{"formula": "Ti(NH2)Cp2 adsorbed on N/Ti-terminated TiN(100)", "xc": "rev-vdW-DF2", "Ti–H bond length in the adsorbate [Å]": 1.96, "Ti–N bond length in the adsorbate [Å]": 2.07}